With HSE, we obtain for neutral lithium in an interstitial position (Li_i) in Fe2TiBa3O9 (space group P-3m1, no. 164) (30-atom cell, from the pure elements) (remark: doubtful: it includes the strain energy of another functional's geometry) a formation enthalpy of -1.84 eV.
With optB88-vdW, we obtain for the neutral strontium vacancy (VSr) (8-fold site) in IrSr3O6 (space group P21/c, no. 14) (40-atom cell, from the pure elements) (remark: not the ground state; doubtful: it includes the strain energy of another functional's geometry) a formation enthalpy of 7.10 eV.
With r²SCAN, we obtain for a neutral Si interstitial in Ge3Si2 (space group I-4m2) (30-atom cell, Si-rich) (remark: doubtful) a formation enthalpy of 4.40 eV.
With GGA-PBEsol, we obtain for a neutral magnesium-on-rhodium antisite (MgRh) in Ag3Rh2Mg4 (space group P-3m1, no. 164) (36-atom cell, from the pure elements) a formation enthalpy of 0.97 eV.
Calculations on the neutral ruthenium vacancy (VRu) (next to 2 Nb, 5 Ru and 6 Ta) in Ru6NbTa5 (space group C2/m, no. 12) (24-atom cell, from the pure elements) with SevenNet-l3i5 (machine-learned potential) yield a formation enthalpy of 1.96 eV.
Calculations on a neutral Ag-on-Sc antisite in Sc2AgAl2 (space group P4/mbm) (30-atom cell, from the pure elements) with mBEEF (remark: doubtful: it includes the strain energy of another functional's geometry) yield a formation enthalpy of 1.22 eV.
Calculations on a neutral Cu vacancy in Nb3Cu (space group P4/nmm) (32-atom cell, Cu-rich) with r²SCAN+SOC (remark: doubtful: it includes the strain energy of another functional's geometry) yield a formation enthalpy of 1.52 eV.
With GGA-PBEsol, we obtain for neutral boron in an interstitial position (B_i) in InPd14Mg (space group P4/mmm, no. 123) (32-atom cell, from the pure elements) a formation enthalpy of -0.59 eV.
With MACE-MPA-0 (machine-learned potential), we obtain for a neutral platinum-on-magnesium antisite (PtMg) in Pd3PtMg2 (space group Cmmm, no. 65) (36-atom cell, from the pure elements) a formation enthalpy of 1.42 eV.
Calculations on the neutral tin self-interstitial (Sn_i) in SnCdCl6 (space group R-3, no. 148) (32-atom cell, from the pure elements) with WC (remark: doubtful: it includes the strain energy of another functional's geometry) yield a formation enthalpy of -0.26 eV.
With GGA-PBEsol, we obtain for the neutral hafnium vacancy (Vac_Hf) in VHf3C4 (space group Pm-3m, no. 221) (32-atom cell, from the pure elements) a formation enthalpy of 7.88 eV.
With GGA-PBEsol, we obtain for a neutral Co vacancy in Ti2Co2Ni2GaAl (space group P-4m2) (32-atom cell, from the pure elements) a formation enthalpy of 0.92 eV.
With r²SCAN+D4, we obtain for the neutral fluorine vacancy (VF) in POF (space group P21, no. 4) (36-atom cell, from the pure elements) (remark: doubtful: it includes the strain energy of another functional's geometry) a formation enthalpy of 4.71 eV.
Calculations on the neutral aluminum self-interstitial (Al_i) in Al4Ag3 (space group R3, no. 146) (28-atom cell, Al-rich) with r²SCAN yield a formation enthalpy of 2.41 eV.
With r²SCAN, we obtain for the neutral tellurium vacancy (VTe) in Ca2LiNTe (space group P4/mmm, no. 123) (30-atom cell, from the pure elements) a formation enthalpy of 4.37 eV.
With PET-OMat-S (machine-learned potential), we obtain for a neutral Cd-on-Zn antisite in Mg2CdZnTe4 (space group Amm2) (48-atom cell, from the pure elements) a formation enthalpy of -0.09 eV.
With GGA-PBEsol, we obtain for a neutral yttrium-on-indium antisite (YIn) in SnIn2Pd2RhY3 (space group Cm, no. 8) (27-atom cell, from the pure elements) a formation enthalpy of 0.49 eV.
Calculations on the neutral sulfur vacancy (VS) (site 3 of 3) in Y8P3S4 (space group C2/m, no. 12) (30-atom cell, from the pure elements) with GGA-PBEsol yield a formation enthalpy of 4.67 eV.
With PET-OMat-S (machine-learned potential), we obtain for the neutral sulfur vacancy (VS) (5-fold site) in Sn2CaK2S4 (space group C2/m, no. 12) (27-atom cell, from the pure elements) a formation enthalpy of 2.70 eV.
Calculations on the neutral indium vacancy (VIn) (12-fold site) in In5PdCa (space group P4/mmm, no. 123) (28-atom cell, from the pure elements) with r²SCAN+SOC (remark: doubtful: it includes the strain energy of another functional's geometry) yield a formation enthalpy of 0.98 eV.
With OFR2, we obtain for the neutral calcium vacancy (VCa) (13-fold site) in AgMg2Ca3 (space group P4/mmm, no. 123) (24-atom cell, from the pure elements) (remark: doubtful: it includes the strain energy of another functional's geometry) a formation enthalpy of 1.05 eV.
Calculations on the neutral phosphorus vacancy (VP) (site 2 of 4) in ordered In0.4Ga0.6P0.8As0.2 (space group Imm2, no. 44) (30-atom cell, from the pure elements) with GGA-PBEsol yield a formation enthalpy of 2.17 eV.
Calculations on the neutral cobalt vacancy (VCo) in CuCoO3 (space group R-3, no. 148) (40-atom cell, from the pure elements) with GGA-PBEsol (remark: doubtful: the cells may be in different spin or electronic states, so their differences needn't come from the stated change) yield a formation enthalpy of 4.71 eV.
Calculations on a neutral Te-on-S antisite in La8AsTe4S3 (space group R-3m) (32-atom cell, from the pure elements) with r²SCAN yield a formation enthalpy of 1.48 eV.